DFT results

Task: estimate the rev-vdW-DF2 result for SnPtSe4 in P-3m1.
Answer: lattice parameter along the a axis 3.827 angstrom and c lattice constant 11.02 angstrom

Q: What does DFT (PBEsol) give for a nanosheet of Bi3SbO2S4 (remark: doubtful)?
A: The electron affinity χ is 3.62 eV.

Q: What does PBE+D3(BJ) give for Fe substituting for Mo in MoWS2Se2 in P-6m2 (1 in 4)?
A: The lattice parameter along the a axis is 3.217 angstrom, the c lattice constant is 12.33 angstrom, the average of the 6 shortest interatomic distances from the doping site is 2.345 angstrom and the relative variation of the volume per atom is -0.464 %.

Q: What does WC give for Cu substituting for Ni in SnHg2NiLi4 in R3m (1 in 4)?
A: The D(E) averaged from about 0.4 eV below to about 0.4 eV above E_F is 0.331 states/eV per atom.

Task: estimate the DFT (PBEsol) result for the (001) surface of rock-salt ZnO in Fm-3m (8.5 Å film).
Answer: γ_surf 0.76 J m-2

Q: What does HSEsol give for the neutral Ga vacancy in Ga2AlAs3 in I-4m2 (54-atom cell)?
A: The calculated widest gap in the density of states around E_F is 0.677 eV, the calculated E_gap (HOMO-LUMO) is 0.408 eV, the total magnetic moment per cell is 3 μB and the max. atomic spin moment m_s is 0.282 μB.

Task: estimate the DFT (r2SCAN) result for Ge3Si in P2/m.
Answer: calculated widest gap in the density of states around E_F 0.313 eV and calculated E_gap (HOMO-LUMO) 0.313 eV

Q: What does r2SCAN+D3(BJ) give for a nanosheet of SnSSe (remark: doubtful)?
A: The electron affinity χ is 5.02 eV.

Q: What does PET-MAD-S 1.6 (machine-learned potential) give for BAlNP(11-20) surface in R3m (9.5 Å film)?
A: The γ_surf is 1.54 J m-2.

Task: estimate the DFT (PBEsol) result for MoW2Si6(100) surface in C2/m (5.9 Å film).
Answer: vacuum work function 4.98 eV

Task: estimate the SCC-DFTB (tight binding) result for hcp silver(0001) surface in P63/mmc (7.1 Å film).
Answer: D(E) averaged from about 0.2 eV below to about 0.2 eV above E_F 0.369 states/eV per atom

Q: What does DFT (r2SCAN) give for the (11-20) surface of hexagonal-diamond Ge in P63/mmc (6.0 Å film, hydrogen-capped)?
A: The calculated energy band gap is 2.24 eV.

Q: What does HSE06@PBE give for Ga2InPAs2 in Imm2?
A: The calculated energy band gap is 1.06 eV.

Q: What does DFT (LDA) give for B4P3N in Cm?
A: The enthalpy of formation is -0.36 eV per atom.

Task: estimate the DFT (r2SCAN) result for WNbTa8C10 in P2/m.
Answer: volume 11.1 Å³/atom

Task: estimate the PET-OMat-S+D3(BJ) (machine-learned potential) result for the neutral N vacancy in willemite-II silicon nitride (28-atom cell, N-rich).
Answer: energy of formation 4.80 eV